A (11-1)-oriented surface of MoNa<sub>3</sub>N<sub>3</sub> (C2/m, No. 12) was studied in r²SCAN, where its VBM depth below vacuum equals 3.5 eV.